DFT results

At the r2SCAN meta-GGA level, La1 Mo1 Na1 O5 (P4/nmm) shows a conduction-band effective mass of 7.78 mₑ.